DFT results

compound, symmetry, method, result
PtPrSi, I41md, r2SCAN, unscreened plasma energy of the conduction electrons 3.47 eV; minimum Drude plasma frequency over polarization directions 3.33 eV; lowest bulk plasmon energy 14.37 eV; plasmonic FOM (−Re ε/Im ε) at 633 nm 0.32; opaque-surface solar absorptance α_sol 45 %; luminous transmittance T_lum for a 10 nm thin film 43 %
TiMnCoPt, F-43m, r2SCAN, unscreened plasma energy of the conduction electrons 3.65 eV; lowest bulk plasmon energy 13.43 eV; opaque-surface solar absorptance α_sol 47 %; luminous transmittance T_lum for a 10 nm thin film 13 %; average interband contribution to Im(ε) in the 800–2500 nm range 18
Ni2MgY2, P4/mbm, r2SCAN, unscreened plasma energy of the conduction electrons 3.51 eV; lowest bulk plasmon energy 12.49 eV; plasmonic FOM (−Re ε/Im ε) at 633 nm 0.49; opaque-surface solar absorptance α_sol 35 %; luminous transmittance T_lum for a 10 nm thin film 27 %; width of the photon-energy range with hyperbolic dispersion 0.00 eV
Sc5NS4, I4/mmm, r2SCAN, unscreened plasma energy of the conduction electrons 4.74 eV; minimum Drude plasma frequency over polarization directions 2.81 eV; lowest bulk plasmon energy 2.51 eV; energy width of the transparent range above the plasmon 0.83 eV; plasmonic FOM (−Re ε/Im ε) at 633 nm 0.61; opaque-surface solar absorptance α_sol 41 %
InAuSc, P63/mmc, r2SCAN, unscreened plasma energy of the conduction electrons 5.40 eV; minimum Drude plasma frequency over polarization directions 4.66 eV; lowest bulk plasmon energy 11.80 eV; plasmonic FOM (−Re ε/Im ε) at 633 nm 0.18; opaque-surface solar absorptance α_sol 40 %; luminous transmittance T_lum for a 10 nm thin film 25 %
MgY5, P4/mmm, r2SCAN, unscreened plasma energy of the conduction electrons 2.65 eV; minimum Drude plasma frequency over polarization directions 1.10 eV; lowest bulk plasmon energy 12.10 eV; plasmonic FOM (−Re ε/Im ε) at 633 nm 0.08; opaque-surface solar absorptance α_sol 45 %; luminous transmittance T_lum for a 10 nm thin film 30 %
Yb2CdGe2, P4/mbm, r2SCAN, unscreened plasma energy of the conduction electrons 2.92 eV; minimum Drude plasma frequency over polarization directions 2.49 eV; lowest bulk plasmon energy 13.56 eV; opaque-surface solar absorptance α_sol 48 %; luminous transmittance T_lum for a 10 nm thin film 36 %; width of the photon-energy range with hyperbolic dispersion 0.00 eV
GaZn2Cu3, Cmmm, r2SCAN, unscreened plasma energy of the conduction electrons 8.67 eV; minimum Drude plasma frequency over polarization directions 8.32 eV; lowest bulk plasmon energy 13.89 eV; plasmonic FOM (−Re ε/Im ε) at 633 nm 0.54; opaque-surface solar absorptance α_sol 25 %; luminous transmittance T_lum for a 10 nm thin film 26 %
Mo2ScY, P4mm, r2SCAN, unscreened plasma energy of the conduction electrons 3.84 eV; minimum Drude plasma frequency over polarization directions 3.03 eV; lowest bulk plasmon energy 11.63 eV; opaque-surface solar absorptance α_sol 40 %; luminous transmittance T_lum for a 10 nm thin film 21 %; width of the photon-energy range with hyperbolic dispersion 0.00 eV
Y2PtSn4, Amm2, r2SCAN, unscreened plasma energy of the conduction electrons 3.69 eV; minimum Drude plasma frequency over polarization directions 2.46 eV; lowest bulk plasmon energy 13.63 eV; opaque-surface solar absorptance α_sol 44 %; luminous transmittance T_lum for a 10 nm thin film 19 %; width of the photon-energy range with hyperbolic dispersion 0.00 eV
SrPt5Si3, Cmcm, r2SCAN, unscreened plasma energy of the conduction electrons 3.29 eV; minimum Drude plasma frequency over polarization directions 2.58 eV; lowest bulk plasmon energy 16.75 eV; opaque-surface solar absorptance α_sol 47 %; luminous transmittance T_lum for a 10 nm thin film 28 %; width of the photon-energy range with hyperbolic dispersion 0.00 eV
Pt3Cd, Cmmm, r2SCAN, unscreened plasma energy of the conduction electrons 6.70 eV; minimum Drude plasma frequency over polarization directions 5.91 eV; lowest bulk plasmon energy 22.24 eV; plasmonic FOM (−Re ε/Im ε) at 633 nm 0.60; opaque-surface solar absorptance α_sol 28 %; luminous transmittance T_lum for a 10 nm thin film 25 %